PET-OMAD-S (machine-learned potential) gives InGa2N3 in Imm2 a volume per atom of 12.6 A^3/atom.
PET-OMat-S+D3(BJ) (machine-learned potential) gives As1 Ga1 In2 Sb2 in P3m1, #156 (pressure: 3 GPa) a lowest q = 0 optical phonon frequency ν_opt (minus sign if imaginary) of 25.16 cm⁻¹.
LDA gives C2 Cr1 Nb1 in R-3m, #166 a magnetic moment per atom of 0.32 μB/atom.
PBE predicts that C1 N3 Nb2 V2 in Cm, #8 (uniaxially strained by -3% along [001], zero transverse strain) has a calculated band gap of 0.00 eV.
PBEsol predicts that Cr3 Mo3 Si2 in R32, #155 (+1.5% uniaxial strain parallel to [0001]) has a lattice constant a of 6.600 Å, a c of 8.228 Å, a density ρ of 8.026 g/cm^3, a ⟨d_NN⟩ of 2.409 Å, a shortest bond length from Cr to its first coordination sphere of 2.347 Å and a first-shell Cr bond distance (max.) of 2.900 Å.
PBE predicts that Cu1 Nb1 in P63/mmc, #194 has a mean carrier speed at the Fermi energy of 2.851 10⁵ m/s.
PBE predicts that Al1 B1 In2 N4 in Cm, #8 has a volume per atom of 11.9 A^3/atom.
PBEsol predicts that Ni15Al4Ge in P4/mmm (remark: doubtful) has a D(E) averaged from about 0.4 eV below to about 0.4 eV above E_F of 0.813 states/eV per atom and a spin polarization near the Fermi level of -24.18 %.
PET-MAD-S 1.6 (machine-learned potential) predicts that In4 N5 Y1 in I4/m, #87 ((001) biaxial strain, ε_∥ = +1.5%, ε_⊥ = 0) has a total energy per atom referenced to zero strain of 6.615 meV per atom and a mean in-plane stress σ_∥ (positive = tensile) of 5.210 GPa.
PET-OMat-S (machine-learned potential) predicts that Ni2AgCu3 in Pm has a formation energy per atom of 0.10 eV/atom.
PBE predicts that Ge1 Li2 O6 Te1 in R3, #146 has a direction-averaged hole mass m_h (harmonic mean) of 2.143 m0.
revPBE predicts that Ge1 Si1 in P-6m2, #187 (-0.8% uniaxial strain parallel to [11-20]) has a calculated minimum vertical band gap of 0.258 eV.
rigid-ion Morse (force field) gives Ba2 O6 Ti1 Zr1 in P4/mmm, #123 (pressure: 12 GPa) a volume per atom of 13.0 A^3/atom.
PBEsol gives Si4 Ta1 V1 in P2, #3 a D(E) averaged from about 0.4 eV below to about 0.4 eV above E_F of 0.376 states/eV per atom.
MACE-MPA-0+D3(BJ) (machine-learned potential) gives O6 Sn5 Zn1 in Cm, #8 a volume per atom of 18.1 A^3/atom.
rSCAN gives Tl3AsSe3 (thallium arsenic selenide) in R3m, #160 (lattice parameters set to Tl3AsS3 values) a direction-averaged hole mass m_h (harmonic mean) of 0.331 m0.
PBE gives Al5 As7 Ga1 In1 in Cm, #8 a shortest bond length from Al to its first coordination sphere of 2.466 Å and a first-shell Al bond distance (max.) of 2.501 Å.
rigid-ion Morse (force field) predicts that Ca1 O6 Sn1 Sr1 Ti1 in Pmmm, #47 (pressure: 5 GPa) has a volume per atom of 12.1 A^3/atom.
PET-OMat-S (machine-learned potential) predicts that B1 In3 N4 in Pm, #6 has a volume per atom of 13.3 A^3/atom.
PET-OMat-S (machine-learned potential) predicts that Ge7 Si1 in Amm2, #38 has a volume per atom of 23.4 A^3/atom.
PBE predicts that a two-dimensional (2D) nanosheet of Mo1 S1 Te1 (ε_xx = +2%, other strain components zero, x ∥ shortest lattice vector) has a calculated band gap of 0.80 eV.
GFN1-xTB (tight binding) predicts that Pt1 S2 Se2 Zr1 in Pm, #6 (remark: doubtful: it relaxed to a cell whose proportions differ from the given one's by over 8%) has a direction-averaged hole mass m_h (harmonic mean) of 0.537 m0, a G_VRH of 17.76 GPa, a Hill Young's modulus E_H of 47.96 GPa and a Hill-averaged Poisson ratio of 0.350.
HSE06 gives Bi2 Fe1 Ga1 O6 in R3, #146 a magnetic moment per atom of 0.50 μB/atom.
PET-OMat-S (machine-learned potential) predicts that IrCoSi2 in P4/mmm (remark: doubtful: it relaxed to a cell whose proportions differ from the given one's by over 8%) has a G_VRH of 49.10 GPa, a Hill Young's modulus E_H of 137.0 GPa, a C11 of 338.3 GPa, a C12 of 133.3 GPa, a C13 of 193.9 GPa and a C33 of 250.0 GPa.
PBE predicts that LaOI (lanthanum oxide iodide) in P4/nmm, #129 has a direction-averaged hole mass m_h (harmonic mean) of 0.673 m0.
PET-OMat-S (machine-learned potential) predicts that Co1 Rh1 in P-6m2, #187 (biaxial ε_∥ = +3%, (0001) plane) (remark: without LO-TO splitting) has a maximum zone-center phonon frequency (no LO-TO splitting) of 255 cm⁻¹.
PBE gives MgZnSe2 in Pmc21 (remark: without LO-TO splitting) a maximum zone-center phonon frequency (no LO-TO splitting) of 281 cm⁻¹.
PBE gives Ga3Al3P5As in Pmm2 (+1% uniaxial strain along [100]) a conduction-band effective mass of 0.18 m0.
PBE gives Ba2ScNbO6 in P4/mmm a volume per atom of 14.5 A^3/atom.
PET-OMat-S (machine-learned potential) predicts that Ge1 Si4 Sn3 in Cm, #8 has a lowest q = 0 optical phonon frequency ν_opt (minus sign if imaginary) of 50.38 cm⁻¹.
r2SCAN predicts that C2 Si1 Ti1 in P3m1, #156 has a calculated minimum vertical band gap of 1.191 eV.
PET-MAD-S 1.6 (machine-learned potential) gives Cs2LiYCl6 (caesium lithium yttrium chloride) in P4/mmm, #123 (P4/mmm-type order, 33% pairs of dissimilar atoms) an E − E(Fm-3m ordering) of 82.50 meV per atom.